Computed values

Y2Mg3Ge3O12 (space group I41/acd) / HSE06 / computed smallest direct band-gap energy Eg,dir 5.31 eV
CaScAl3O7 (space group #14) / HSE06 with spin-orbit coupling where it matters, at 300 K / electron density-of-states effective mass (HSE06) 0.51 mₑ
Zr18O4N17 (space group #12) / PBEsol / K0 199 GPa
Hg2(BF4)F3 (space group #166) / HSE06+D3 / computed band gap 3.13 eV